Q: What does PBEsol give for interstitial P at the Σ9 (114)[1-10] symmetric tilt grain boundary in bcc W (one P atom per 0.21 nm² of boundary, pulled along its normal at 0 K with the lateral lattice held, 34-site bicrystal 4.5 Å across at its narrowest with boundaries 13 Å apart) (remark: not checked against measurements)?
A: The change in ideal tensile strength relative to the clean grain boundary is -16.5 %.

Task: estimate the PBEsol result for interstitially segregated O at the Σ3 (111)[1-10] STGB in bcc Mo (30-site bicrystal (narrowest width 4.5 Å, GBs 14 Å apart) with one O per 0.17 nm² of GB, stretched normal to the GB plane at 0 K with the lateral cell vectors frozen) (remark: not checked against measurements).
Answer: change in ideal tensile strength relative to the clean grain boundary -38.3 %

Task: estimate the r2SCAN result for Se replacing Cu at the Σ5 [001](310) symmetrical tilt boundary of fcc Cu (40-site bicrystal (narrowest width 3.6 Å, GBs 12 Å apart) with one Se per 0.20 nm² of GB, stretched normal to the GB plane at 0 K with the lateral cell vectors frozen) (remark: not checked against measurements).
Answer: change in ideal tensile strength relative to the clean grain boundary -34.8 %